Compound	Space group	Case	Method	Remark	Formation energy [eV]
Cd4SSeTe2	P-4m2	neutral H interstitial, 32-atom cell, from the pure elements	vdW-DF2	doubtful: it includes the strain energy of another functional's geometry	1.78
P2Rh5Sc2	P4/mmm, No. 123	neutral Sc-on-P antisite, pure-element reservoirs, 36-atom supercell	DFT-r2SCAN	-	2.69
Ge4Ni3Rh	Pm, No. 6	neutral Rh vacancy, pure-element reservoirs, 32-atom supercell	DFT-r2SCAN	-	1.88
MoSiV2	P4_2/mmc, No. 131	neutral Si vacancy, pure-element reservoirs, 32-atom supercell	r2SCAN+D3(BJ)-ATM	doubtful: it includes the strain energy of another functional's geometry	5.58
PbSnS2	C2/m	neutral Pb-on-S antisite (site 4 of 4), 48-atom cell, from the pure elements	DFT-PBEsol	-	2.53
ordered In0.8Al0.2As	Cm, No. 8	neutral interstitial Li, pure-element reservoirs, 30-atom supercell	DFT-PBEsol	doubtful: the cell, or its vacuum, may be too small for this result	-0.21
S3SnTeV	P3m1, No. 156	neutral S-on-Te antisite, pure-element reservoirs, 24-atom supercell	DFT (LDA)	doubtful: it includes the strain energy of another functional's geometry	-0.77
GaIn5P4Sb2	C222, No. 21	neutral interstitial P, pure-element reservoirs, 24-atom supercell	r2SCAN+SOC	doubtful	2.61
FeIr2	C2/c, No. 15	neutral interstitial C, Fe-rich limit, 48-atom supercell	DFT-PBEsol	-	1.64
Ir3Ni	P-6m2	neutral Ir vacancy (next to 12 Ir), 36-atom cell, Ir-rich	DFT-r2SCAN	-	0.90
Al8As3PSb4	Pm, No. 6	neutral Al vacancy (site 5 of 8), pure-element reservoirs, 32-atom supercell	r2SCAN+D4	doubtful: it includes the strain energy of another functional's geometry	2.82
B3SnTa4	P6_3/mmc, No. 194	neutral Sn-on-Ta antisite (6-fold site), pure-element reservoirs, 48-atom supercell	DFT-HSE06	doubtful: it includes the strain energy of another functional's geometry	6.49
ordered WS0.5Se1.5	Imm2, No. 44	neutral interstitial W, pure-element reservoirs, 24-atom supercell	rVV10	doubtful: the cells may differ in a second way, such as a distortion that only some of them made, so their differences needn't come from the stated change	4.66
Sc5GaN6	C2/m	neutral Sc vacancy (site 1 of 3), 36-atom cell, from the pure elements	PET-OMat-S (machine-learned potential)	-	8.95
Fe4CoAl2	R-3m	neutral Fe-on-Al antisite, 28-atom cell, from the pure elements	DFT-PBEsol	-	0.90
Pt12W	Im-3, No. 204	neutral interstitial C, W-rich limit, 26-atom supercell	AM05	doubtful: it includes the strain energy of another functional's geometry	1.51
Hf4Bi2AsP	P-3m1	neutral Hf vacancy (next to 3 P), 32-atom cell, from the pure elements	DFT-r2SCAN	-	2.44
MgPdTi	P4/nmm, No. 129	neutral Pd-on-Ti antisite, pure-element reservoirs, 54-atom supercell	MS0	doubtful: it includes the strain energy of another functional's geometry	0.33
Mo2SSeTe2	Pm, No. 6	neutral interstitial Cu, pure-element reservoirs, 36-atom supercell	PET-MAD-S 1.6 (machine-learned potential)	doubtful: it includes the strain energy of another functional's geometry	0.93
brownmillerite GaMnO5Sr2	-	neutral interstitial Cu, pure-element reservoirs, 36-atom supercell	DFT-r2SCAN	-	2.14
ordered Sc0.75Al0.25N	P2/m, No. 10	neutral N vacancy (site 6 of 6), pure-element reservoirs, 32-atom supercell	DFT-PBEsol	-	3.94
Sr3IrN3	P63/m	neutral Ir interstitial, 28-atom cell, from the pure elements	DFT-r2SCAN	-	2.02
Ba3OSn	Imma, No. 74	neutral O vacancy, pure-element reservoirs, 30-atom supercell	SevenNet-0 (machine-learned potential)	-	5.64
Pt2SSe5Ta	P3m1, No. 156	neutral interstitial Ta, pure-element reservoirs, 36-atom supercell	PET-OMAD-S (machine-learned potential)	doubtful: it includes the strain energy of another functional's geometry	0.09
Ag9Bi2Y	C2/m, No. 12	neutral Ag vacancy (site 1 of 3), pure-element reservoirs, 36-atom supercell	DFT-HSE06	doubtful: it includes the strain energy of another functional's geometry	0.18
Ta2Nb4CN5	C2/m	neutral Nb vacancy (next to 6 N), 36-atom cell, from the pure elements	PET-MAD-S 1.6 (machine-learned potential)	-	1.82
Hf2V3Co	R-3m	neutral Co vacancy, 24-atom cell, from the pure elements	DFT-HSE06	doubtful: it includes the strain energy of another functional's geometry	3.72
Mo2TaW	P4/mmm, No. 123	neutral Mo vacancy, pure-element reservoirs, 32-atom supercell	MACE-MPA-0 (machine-learned potential)	-	3.52
Al4Fe3	C2/m, No. 12	neutral interstitial C, Al-rich limit, 42-atom supercell	DFT-PBEsol	-	1.41
Ca2Zn3Ga4Sn	P-4m2	neutral C interstitial, 30-atom cell, from the pure elements	BLYP	doubtful: it includes the strain energy of another functional's geometry	2.42
CSi7	P-4m2, No. 115	neutral Si vacancy (site 1 of 4), C-rich limit, 32-atom supercell	optB88-vdW	doubtful: it includes the strain energy of another functional's geometry	2.87
CuI	-	neutral I vacancy in a sheet, I-rich limit, 36-atom supercell	r2SCAN+D3(BJ)-ATM	-	2.83